DFT results

Compound & Case & Theory & Remark & Quadrupole coupling C_Q of ¹⁷O [MHz] & Field-gradient asymmetry η \\
\hline
a-InGaZnO$_4$ (cooling rate 270 K/ps) & O atom (bonded to 2 In and 1 Ga; to 2 In, 1 Ga and 1 Zn without the defect; 3.46 Å from the defect) at interstitial H (charge +1; as a hydroxyl; nearest metals Zn at 2.6 Å, Zn at 2.6 Å, Zn at 2.7 Å, In at 2.9 Å and Ga at 3.1 Å) & r²SCAN & such values missed their lab check; a learned potential made the glass & 3.05 & 0.72 \\